{"compound": "Co(CO)3 adsorbed on Si-terminated CoSi2(111) precovered with 2.7 O per nm²", "system": "1.12 nm² cell", "method": "RPBE//rev-vdW-DF2", "remark": "the same calculation in rev-vdW-DF2 missed its lab check on clean surfaces; the surface itself rearranges", "E_f (vs. Co(s), CH4(g), H2O(g), H2(g)) [eV]": 5.17}
{"compound": "Cu15Si4", "space_group": "I-43d", "method": "RPBE//rev-vdW-DF2", "E_form [eV per atom]": -0.1}
{"compound": "the reaction CH3CH* + O* → CH2CH* + OH* on Ru(0001)", "method": "rev-vdW-DF2", "remark": "not checked against measurements", "reaction energy with each species adsorbed separately [eV]": 0.42}
{"compound": "Si-I", "system": "zirconium on a lattice site (Zr(Si)), neutral, Zr relaxed off the site, 1e20 defects/cm³", "method": "HSE06 (partly with r2SCAN force constants) + T-matrix and Boltzmann transport", "remark": "the same calculation in r2SCAN missed its lab check; from a small supercell, whose images affect the defect strongly", "lattice thermal conductivity at room temperature with a boundary scattering length of 20 nm [W/m-K]": 11.6, "lattice thermal conductivity at room temperature with a boundary scattering length of 100 nm [W/m-K]": 19.5, "lattice thermal conductivity at room temperature with a boundary scattering length of 1000 nm [W/m-K]": 28.9}
{"compound": "aqueous C6H7O7⁻", "system": "singlet, protonated at alcohol O and carboxyl O ×2; ligand, in any protonation state: citrate", "method": "ωB97M-V/SMD//B3LYP-D4 with no outer waters", "HOMO energy [eV]": -9.639, "LUMO energy (may be a diffuse state) [eV]": 0.907, "solvation free energy (continuum model) [kJ mol⁻¹]": -311.9, "dipole moment about the center of mass [D]": 9.25}
{"compound": "the gas-phase dissociation AlMe(CF3) → Al(CF3) + CH3", "method": "PBE0-D3(BJ)//ωB97X-D3(BJ)", "remark": "not checked against measurements", "bond cleavage energy at 0 K [eV]": 1.95}
{"compound": "hexagonal La2O3", "space_group": "P-3m1", "system": "silver replacing lanthanum (Ag(La))", "method": "DFT-r2SCAN", "Bader charge on Ag for defect charge state q = +2 [e]": 1.13, "Bader charge on Ag for defect charge state q = 0 [e]": 1.11, "Bader charge on Ag for defect charge state q = -2 [e]": 0.55, "Bader charge on Ag for defect charge state q = -4 [e]": -0.38}
{"compound": "substrate-free HfO2 film 8 cation layers thick, cut parallel to the (011) plane of the monoclinic P21/c crystal", "system": "with 5 H2O taken up on each face per 37 Å² cell", "method": "PBEsol on r2SCAN+rVV10 geometries", "remark": "not checked against measurements", "E − E_ref (ref.: bulk monoclinic P21/c with isolated H2O at 0 K) [meV per cation]": -259.0}
{"compound": "isolated neutral Cr–Bi atom pair", "system": "lowest electronic state found, the interaction energy over the bare nuclei's repulsion", "method": "scalar-relativistic r2SCAN", "remark": "not checked against measurements; lacks spin-orbit coupling, which matters here", "interatomic screening function at 1.1 Å separation": 0.00514, "interatomic screening function at 1.2 Å separation": 0.00375, "interatomic screening function at 1.3 Å separation": 0.00269, "interatomic screening function at 1.4 Å separation": 0.00194, "interatomic screening function at 1.5 Å separation": 0.00137, "interatomic screening function at 1.6 Å separation": 0.000957}
{"compound": "surface reaction Ti(NH2)I(ads) + H(ads) → Ti(NH2)(ads) + HI(ads) on N/Ti-terminated TiN(100)", "method": "optB88-vdW//rev-vdW-DF2", "remark": "the same calculation in rev-vdW-DF2 missed its lab check; no saddle, and the path may rise further; the top lies below the separated reactants or products", "barrier along the proposed path, relative to the separately adsorbed reactants [eV]": 2.43}
{"compound": "polar orthorhombic (Pca21) Hf0.5Zr0.5O2 with La on 3.12% of the cation sites, Ga on 3.12% of the cation sites and compensating vacancies on 1.56% of the O sites", "system": "stress-free, one quasi-random Hf15Zr15LaGaO63 cell, single domain, axis 1 the long one and 3 along the polarization as counted from fluorite", "method": "DFT-HSE06", "remark": "not checked against measurements", "stiffness matrix element C11 [GPa]": 346, "stiffness matrix element C22 [GPa]": 369, "stiffness matrix element C33 [GPa]": 371, "stiffness matrix element C23 [GPa]": 117, "stiffness matrix element C13 [GPa]": 98, "stiffness matrix element C12 [GPa]": 129}
{"compound": "isolated neutral Na–Cu atom pair", "system": "lowest electronic state found, relative to the separate atoms", "method": "scalar-relativistic MP2", "remark": "not checked against measurements", "potential energy of interaction with the atoms 0.45 Å apart [eV]": 856.0, "potential energy of interaction with the atoms 0.5 Å apart [eV]": 627.2, "potential energy of interaction with the atoms 0.6 Å apart [eV]": 359.2, "potential energy of interaction with the atoms 0.7 Å apart [eV]": 219.0, "potential energy of interaction with the atoms 0.8 Å apart [eV]": 135.9, "potential energy of interaction with the atoms 0.9 Å apart [eV]": 82.35}